Computed values

According to PBEsol at r2SCAN's lattice, the Al_In–W_In pair in cubic indium sesquioxide (defect charge +3, C1 point symmetry) has a bond length Al-O (the shortest at the defect) of 1.835 Å.